Task: estimate the r²SCAN+rVV10 result for a N-for-C substitution (5-fold site) in magnesium carbide Mg2C3 (#12) (1 out of 36).
Answer: ΔE_sub -0.18 eV